Task: estimate the r²SCAN result for O-deficient site (V_O) with added S close to the a-HfO2/a-In2O3 interface (2.0 angstroms inside the HfO2 (amorphous) from interface 1) (remark: one site in one model; shallow levels aren't counted; includes a wider rearrangement of the stack).
Answer: thermodynamically stable charge state with E_F at the valence band maximum of amorphous In2O3 4 e and stable charge state with the Fermi level at the conduction band minimum of a-In2O3 2 e

Q: What does PBEsol give for h-BN-like ZnO with 33.3% Mg substitution on the cation sublattice, layers constrained to be planar (epitaxially strained to the (0001) plane of the wurtzite phase at 0% biaxial strain, single Zn32Mg16O48 SQS) (remark: not checked against measurements)?
A: The relative energy with respect to the wurtzite film is 198.7 meV per formula unit.